First-principles data

SrIr2In2 (P4/nmm), (100) surface, 6.7 Å thin film by HSEsol → N(E) within ~0.2 eV of EF 0.422 states/eV per atom
TaMoS2Se2 (P2/m), free-standing 2D crystal, 1-layer-thick film by HSE06+D3(BJ) → N(E) within ~0.2 eV of EF 0.301 states/eV per atom
Ti4C3Bi (R-3m) by HSE12 → N(E) within ~0.2 eV of EF 0.553 states/eV per atom
NbVFe2 (P4/mmm), (110) surface, 5.9 Å thin film by r²SCAN (remark: doubtful) → N(E) within ~0.2 eV of EF 0.939 states/eV per atom, spin polarization near the Fermi level -15.42 %, largest local spin magnetic moment μ_spin 2.226 μ_B
Sc4RhAu2Ag (R-3m), (10-10) surface, 4.1 Å thin film by r²SCAN (remark: doubtful) → N(E) within ~0.2 eV of EF 1.090 states/eV per atom
NbW2Mo4 (Fmmm) by vdW-DF-cx → N(E) within ~0.2 eV of EF 0.483 states/eV per atom
Ni4GeSi3 (Pmn2_1), (100) surface, 8.3 Å thin film by GGA-PBEsol → N(E) within ~0.2 eV of EF 0.412 states/eV per atom
Ca2RhN2 (I4/mmm) by HSEsol → N(E) within ~0.2 eV of EF 0.512 states/eV per atom
ScCoFeGe2 (I-4m2), (100) surface, 3.9 Å thin film by GGA-PBEsol → N(E) within ~0.2 eV of EF 0.796 states/eV per atom, spin polarization near the Fermi level -12.97 %, largest local spin magnetic moment μ_spin 1.850 μ_B
Ag8Cu (P-1), (010) surface, 9.7 Å thin film by optB88-vdW (remark: doubtful) → N(E) within ~0.2 eV of EF 0.311 states/eV per atom
SmRh2B2C (I4/mmm), (100) surface, 3.8 Å thin film by r²SCAN (remark: doubtful: the cell isn't fully relaxed) → N(E) within ~0.2 eV of EF 1.015 states/eV per atom, spin polarization near the Fermi level 67.21 %, largest local spin magnetic moment μ_spin 5.390 μ_B
MnPt2Sn4 (R-3m), (0001) surface, 9.1 Å thin film by r²SCAN → N(E) within ~0.2 eV of EF 0.394 states/eV per atom, spin polarization near the Fermi level 34.80 %, largest local spin magnetic moment μ_spin 4.075 μ_B
tetragonal germanium phosphide by r²SCAN+D3(BJ) → N(E) within ~0.2 eV of EF 0.189 states/eV per atom, mean carrier speed at the Fermi energy 15.74 10⁵ m/s
YFe4Sn6 (I-42m), (001) surface, 4.7 Å film by HSE → N(E) within ~0.2 eV of EF 0.304 states/eV per atom, spin polarization near the Fermi level 71.15 %, largest local spin magnetic moment μ_spin 3.148 μ_B
La2IrPd (P4/mmm) by BLYP → N(E) within ~0.2 eV of EF 0.608 states/eV per atom, mean carrier speed at the Fermi energy 5.008 10⁵ m/s
IrB3 (P-6m2), (11-20) surface, 7.3 Å thin film by r²SCAN+D3(BJ)+SOC → N(E) within ~0.2 eV of EF 0.371 states/eV per atom
Sc5SiTe4 (I4/m) by r²SCAN+D3(BJ)-ATM → N(E) within ~0.2 eV of EF 0.593 states/eV per atom
Ti2TaMo2 (R-3m), (0001) surface, 9.2 Å thin film by r²SCAN → N(E) within ~0.2 eV of EF 1.256 states/eV per atom
Hf3Pd2NiGaAl2 (Amm2), (010) surface, 18.2 Å thin film by LDA → N(E) within ~0.2 eV of EF 0.540 states/eV per atom
Mg4Cu2Zn (R-3m), (0001) surface, 14.1 Å thin film by r²SCAN+D3(BJ)-ATM → N(E) within ~0.2 eV of EF 0.349 states/eV per atom
TaSiP, (100)-cut slab, ≈8-Å-thick layer, indices in the ordered crystal's lattice basis by r²SCAN → N(E) within ~0.2 eV of EF 0.394 states/eV per atom
RhPd5 (P4/mmm), (110) surface, 7.7 Å thin film by r²SCAN+SOC (remark: doubtful) → N(E) within ~0.2 eV of EF 1.900 states/eV per atom
Hf2VCN2 (P3m1) by r²SCAN → N(E) within ~0.2 eV of EF 0.369 states/eV per atom
Ru2CoAg (P3m1), (11-20) surface, 4.0 Å film by r²SCAN → N(E) within ~0.2 eV of EF 0.757 states/eV per atom, spin polarization near the Fermi level -5.09 %, largest local spin magnetic moment μ_spin 2.110 μ_B